DFT results

formula, space group, case, method, remark, result
3C-silicon carbide, "F-43m, No. 216", "Rh_Si defect, 3C polytype, charge -1, spin 1, about Cs symmetry, nucleus: C with 4 Si at 1.88 to 1.90 Å, 4.76 Å from the atom with the most spin, mean of 4 alike, the lower in isotropic coupling's size of 2 such", HSE06 hybrid DFT, the ground state is unsure, smallest-magnitude principal value of the ¹³C hyperfine tensor 5.56 MHz; intermediate-magnitude principal value of the ¹³C hyperfine tensor 5.56 MHz; largest-magnitude principal value of the ¹³C hyperfine tensor 6.67 MHz; core-polarization contribution to the ¹³C isotropic hyperfine coupling constant -0.12 MHz
amorphous 1:4:1 indium-gallium-zinc oxide, -, "O atom (bonded to 1 In, 2 Ga and 1 Zn; 3.55 Å from the defect) at interstitial H (charge -1; as H on metal; nearest metals Zn at 1.7 Å, Zn at 1.7 Å, Ga at 2.6 Å, Ga at 3.1 Å and In at 3.3 Å)", LAK on r²SCAN geometries, such values missed their lab check; a learned potential made the glass; usually not the lowest form at this charge, C_Q(¹⁷O) -3.11 MHz
SiF4 on the bare In0.5Ga0.5As(110) surface, -, "molecular adsorbate, areal density 0.69 nm⁻²", r²SCAN+rVV10, this method missed its lab check; the alloy is an ordered stand-in, adsorbate binding energy Eb (more negative = stronger binding) -0.42 eV
clean AlN(10-10), -, "C atom (bonded to 2 C and F) of intact adsorbed hexafluorobutadiene, surface coverage 1.08 nm⁻²", r²SCAN on r²SCAN+rVV10 geometries, "at best metastable, as a reacted form is lower", Q_Bader of C (ground state) 0.38 e